transition-state theory on r2SCAN+rVV10 gives bis(cyclopentadienyl)ruthenium adsorbed on a full inhibitor layer of butylphosphonic acid (bound by BuPO3H2 + OH* → PC4H10O3* + H2O; 3.4 per nm²) on amorphous SiO2 with 4.1 OH per nm² (1.45 nm² cell) (remark: not checked against measurements; one patch of a glass that a learned potential made; the slab has a lower form; with estimated vibrations) a Arrhenius activation energy of molecular desorption (250 °C) of 0.70 eV, a log10 of the prefactor of molecular desorption in s⁻¹ (250 °C) of 16.3, a log10 of the rate constant of molecular desorption in s⁻¹ (150 °C) of 8.0, a log10 of the rate constant of molecular desorption in s⁻¹ (250 °C) of 9.6 and a log10 of the rate constant of molecular desorption in s⁻¹ (350 °C) of 10.7.